Simulation summary

Q: What does r2SCAN-L give for La$_{3}$CP (Cmcm, #63)?
A: The density of states within about 0.2 eV of the Fermi level is 0.917 states/eV per atom.

Q: What does PBEsol+SOC give for SmB5C (P4mm)?
A: The density of states within about 0.2 eV of the Fermi level is 1.159 states/eV per atom, the largest spin moment on one atom is 5.455 μB and the largest orbital moment on one atom, in size is 1.689 μB.

Task: estimate the WC result for Ni4BGe (P4/mmm).
Answer: density of states within about 0.2 eV of the Fermi level 0.373 states/eV per atom

Task: estimate the r2SCAN result for CuCdAlO3 (Cm).
Answer: density of states within about 0.2 eV of the Fermi level 0.286 states/eV per atom

Q: What does WC give for SnFe$_{4}$C$_{2}$Se (P$\bar{6}$m2, #187) (at the lattice parameters of V$_{4}$SnC$_{2}$Se)?
A: The density of states within about 0.2 eV of the Fermi level is 0.934 states/eV per atom, the spin polarisation near the Fermi level is -41.15 % and the largest spin moment on one atom is 2.032 μB.

Q: What does PBEsol give for Ga$_{3}$ZnNi$_{4}$La$_{2}$ (P$\bar{4}$m2, #115) (uniaxial strain ε = -2.4% along [110])?
A: The density of states within about 0.2 eV of the Fermi level is 0.772 states/eV per atom and the uniaxial stress, positive in tension is -0.214 GPa.

Q: What does SCAN give for Zr2Pt6B (Fm-3m)?
A: The density of states within about 0.2 eV of the Fermi level is 0.995 states/eV per atom.

Q: What does MS-PBEl give for CuMnCeGe$_{2}$ (I$\bar{4}$m2, #119) (remark: doubtful: the average over energy may be far from the value at the Fermi level itself, and can even change the other way)?
A: The density of states within about 0.2 eV of the Fermi level is 1.260 states/eV per atom and the spin polarisation near the Fermi level is 51.56 %.

Q: What does OFR2 give for YCoFeGe2 (I-4m2)?
A: The density of states within about 0.2 eV of the Fermi level is 0.515 states/eV per atom.

Q: What does PBEsol give for Ni3Pd3InSn (Pm)?
A: The density of states within about 0.2 eV of the Fermi level is 0.793 states/eV per atom.

Q: What does AM05 give for Cr$_{2}$Y$_{2}$B$_{3}$ (C2/m, #12) (at the lattice parameters of Y$_{2}$Cr$_{2}$C$_{3}$)?
A: The density of states within about 0.2 eV of the Fermi level is 0.706 states/eV per atom.

Task: estimate the HSE06 result for A15 IrTi$_{3}$ (uniaxial strain ε = +1.5% along [110]) (remark: doubtful: the cells may differ in a second way, such as a distortion that only some of them made, so their differences needn't come from the stated change).
Answer: density of states within about 0.2 eV of the Fermi level 0.675 states/eV per atom

Q: What does r2SCAN give for MgSn (Pm-3m)?
A: The density of states within about 0.2 eV of the Fermi level is 0.459 states/eV per atom.

Task: estimate the r2SCAN result for Sn$_{4}$Ni$_{3}$ (P$\bar{3}$m1, #164) (remark: doubtful: the average over energy may be far from the value at the Fermi level itself, and can even change the other way).
Answer: density of states within about 0.2 eV of the Fermi level 0.456 states/eV per atom

Q: What does OFR2 give for Lu4SiGeS2 (Cmmm)?
A: The density of states within about 0.2 eV of the Fermi level is 0.172 states/eV per atom.

Task: estimate the AM05 result for Cu$_2$CdPbTe$_4$ (I$\bar{4}$2m, tetragonal).
Answer: density of states within about 0.2 eV of the Fermi level 0.275 states/eV per atom

Q: What does PBEsol give for Al$_{5}$CoRh$_{4}$ (P4/mmm, #123)?
A: The density of states within about 0.2 eV of the Fermi level is 0.258 states/eV per atom, the spin polarisation near the Fermi level is 5.32 %, the shear modulus (Hill average) is 114.5 GPa, the Young's modulus (Hill average) is 290.3 GPa, the elastic constant C11 is 338.8 GPa and the elastic constant C12 is 144.1 GPa.

Task: estimate the r2SCAN result for CuPdV$_{2}$ (P4/mmm, #123) (+1.5% shear, axes [001] and [110]).
Answer: density of states within about 0.2 eV of the Fermi level 0.873 states/eV per atom, mean Fermi velocity 3.247 10⁵ m/s, energy relative to the unstrained cell 1.089 meV/atom and shear stress 1.766 GPa

Q: What does r2SCAN give for Pt$_{3}$RhCa$_{2}$ (R$\bar{3}$m, #166)?
A: The density of states within about 0.2 eV of the Fermi level is 0.366 states/eV per atom.

Q: What does HSE06 give for Co$_{2}$VTa$_{3}$ (Fmm2, #42) (uniaxial strain ε = +1% along [001])?
A: The density of states within about 0.2 eV of the Fermi level is 0.568 states/eV per atom.

Q: What does r2SCAN give for SnFe$_{7}$ (I4/mmm, #139)?
A: The density of states within about 0.2 eV of the Fermi level is 0.507 states/eV per atom, the spin polarisation near the Fermi level is -34.39 % and the largest spin moment on one atom is 2.766 μB.

Task: estimate the r2SCAN result for TiWCa$_{2}$O$_{6}$ (C2/m, #12).
Answer: density of states within about 0.2 eV of the Fermi level 0.340 states/eV per atom

Task: estimate the HSE12 result for NiAs-type NbS (uniaxially strained by +3% along [1$\bar{1}$00], zero transverse strain).
Answer: density of states within about 0.2 eV of the Fermi level 0.482 states/eV per atom, mean Fermi velocity 7.385 10⁵ m/s, energy relative to the unstrained cell 11.76 meV/atom and uniaxial stress, positive in tension 8.182 GPa

Q: What does HSE06 give for CoMo$_{7}$ (Im$\bar{3}$m, #229)?
A: The density of states within about 0.2 eV of the Fermi level is 0.470 states/eV per atom, the spin polarisation near the Fermi level is 28.35 % and the largest spin moment on one atom is 2.040 μB.

Task: estimate the LDA (VWN) result for BiNiAu$_{5}$ (P4/mmm, #123).
Answer: density of states within about 0.2 eV of the Fermi level 0.530 states/eV per atom

Q: What does optPBE-vdW give for Hf$_{2}$CAs (P6$_{3}$/mmc, #194)?
A: The density of states within about 0.2 eV of the Fermi level is 0.517 states/eV per atom.

Task: estimate the BEEF-vdW result for TaTi (P4/nmm) (+3% biaxial strain in the (100) plane, other dimensions held).
Answer: density of states within about 0.2 eV of the Fermi level 2.031 states/eV per atom, mean Fermi velocity 2.987 10⁵ m/s, energy relative to the unstrained cell 26.80 meV/atom and mean in-plane stress, positive in tension 7.845 GPa

Q: What does PBEsol give for Ga$_{2}$Ti (Cmmm, #65) (uniaxial strain ε = +1.2% along [010])?
A: The density of states within about 0.2 eV of the Fermi level is 0.419 states/eV per atom, the energy relative to the unstrained cell is 0.925 meV/atom and the uniaxial stress, positive in tension is 2.002 GPa.

Task: estimate the AM05 result for Sr3Hg2Sn2 (Immm) (on the lattice of Sr3Zn2Sn2).
Answer: density of states within about 0.2 eV of the Fermi level 0.464 states/eV per atom

Task: estimate the BEEF-vdW result for 3R-TaS2 (R3m) (-0.5% biaxial strain in the (0001) plane).
Answer: density of states within about 0.2 eV of the Fermi level 0.797 states/eV per atom, mean Fermi velocity 2.505 10⁵ m/s, energy relative to the unstrained cell 0.829 meV/atom and mean in-plane stress, positive in tension -1.207 GPa

Task: estimate the TASK result for VRh (P4/mmm).
Answer: density of states within about 0.2 eV of the Fermi level 1.004 states/eV per atom and mean Fermi velocity 4.710 10⁵ m/s

Task: estimate the PBEsol result for NiAuCu3In (P3m1).
Answer: density of states within about 0.2 eV of the Fermi level 0.421 states/eV per atom